Compound	Symmetry	System	Theory	Remark	Result
RuSi	P21/c, #14	-	r2SCAN+SOC	-	electronic DOS in a window of about ±0.2 eV centered on the Fermi energy 0.476 states/eV per atom
MgCuSn	F-43m	-	vdW-DF	-	electronic DOS in a window of about ±0.2 eV centered on the Fermi energy 0.341 states/eV per atom; Fermi-surface average of vF 9.965 10⁵ m/s; orientationally averaged unscreened plasma frequency 6.986 eV; mean ρ0 × λ over crystal directions 10.84 10⁻¹⁶ Ω m²
Au3Cu	Pm-3m	+2% biaxial strain in the (110) plane, other dimensions held	LDA	doubtful: the k-mesh, or the interpolation on it, may be too coarse	electronic DOS in a window of about ±0.2 eV centered on the Fermi energy 0.317 states/eV per atom; Fermi-surface average of vF 8.303 10⁵ m/s
Ti2GaGe3	Amm2	-	PBEsol	-	electronic DOS in a window of about ±0.2 eV centered on the Fermi energy 0.315 states/eV per atom; G_VRH 89.27 GPa; isotropic Young's modulus in the Voigt–Reuss–Hill (VRH) scheme 215.2 GPa; isotropic Poisson ratio (VRH) 0.206; longitudinal sound speed in the polycrystalline material 5.938 km s⁻¹; shear sound speed (polycrystalline) 3.615 km s⁻¹